Calculated properties

| crystal | space group | system | theory | remark | specific surface energy [J m-2] |
|---|---|---|---|---|---|
| GaSe | Pa-3 | (302) surface plane | r2SCAN+rVV10 | - | 0.3 |
| Nb6NiAl | Pm-3 | (312) surface | r2SCAN | - | 2.3 |
| HgCd<sub>2</sub>O<sub>3</sub> | R-3m | (10-14) surface plane | r2SCAN | - | 0.5 |
| Cu<sub>3</sub>GaTe<sub>4</sub> | I-42m | (100) surface plane | r2SCAN+rVV10 | - | 0.6 |
| Hf<sub>4</sub>N<sub>3</sub> | R3m | (10-11) surface plane | r2SCAN | - | 2.0 |
| HfTcSb | F-43m | (110) surface plane | r2SCAN | - | 1.2 |
| Pt<sub>3</sub>Si | I4/mcm | (112) surface plane | r2SCAN | - | 1.6 |
| CaMnBeAs2 | P3m1 | (11-22) surface | r2SCAN | - | 0.8 |
| Cu2MgGeSe4 | I-4 | (101) surface | r2SCAN+rVV10 | - | 0.6 |
| RuSe2 | Pa-3 | (201) surface | r2SCAN+rVV10 | - | 1.6 |
| S | Pnnm | (100) surface plane | r2SCAN+rVV10 | - | 0.1 |
| HfMnSi | Pnma | (210) surface plane | r2SCAN | - | 2.0 |
| SrCu<sub>2</sub>Ni<sub>2</sub>F<sub>12</sub> | Pn-3 | (100) surface plane | r2SCAN+U | may be polar | 0.7 |
| NaCrTe2 | P63mc | (0001) surface | r2SCAN | - | 0.5 |
| BeB<sub>2</sub>O<sub>4</sub> | Pc | (012) surface plane | r2SCAN | - | 1.4 |
| NaLi6La4V8O24 | Pmm2 | (001) surface | r2SCAN | - | 1.0 |